Computed values

## CaMgPt2Al (100) (I-4m2), 8.2 Å film
PET-OMat-S (machine-learned potential) results
surface energy: 0.96 J/m2

## SrCa2Zn2Ga2 (R-3m), (11-20) surface, 11.2 Å film
HSE06 results
remark: doubtful: it includes the strain energy of another functional's geometry
surface energy: 0.87 J/m2

## SrSnS2F (100) (P4/nmm), 5.8 Å film
PBEsol results
surface energy: 0.62 J/m2

## LaCuGa (P-62m), (10-10) surface, 6.1 Å film
r2SCAN+SOC results
remark: doubtful: it includes the strain energy of another functional's geometry
surface energy: 1.14 J/m2